First-principles data

formula & theory & shortest bond between an Si atom of the adsorbate and an Si atom of the surface [angstrom] & shortest interfacial Si–Ti bond, adsorbate Si to surface Ti [angstrom] & shortest interfacial C–Si bond, adsorbate C to surface Si [angstrom] & d(Cl–Si) in the adsorbate [angstrom] & d(Si–C) in the adsorbate [angstrom] & longest C–C bond in the adsorbed species [angstrom] \\
\hline
cyclo[CH(SiCl)CHCHCHCH] adsorbed on Si-terminated C49-TiSi2(021) (axes a < c < b) & rev-vdW-DF2 & 2.34 & 2.91 & 1.98 & 2.11 & 1.92 & 1.55 \\